Simulation summary

r2SCAN run on RhVO4 (P2/c) finished: calculated electronic band gap = 0.00 eV